Simulation summary

Na₂CaGe (Fm3̄m, No. 225) by HSE -> calculated band gap 0.23 eV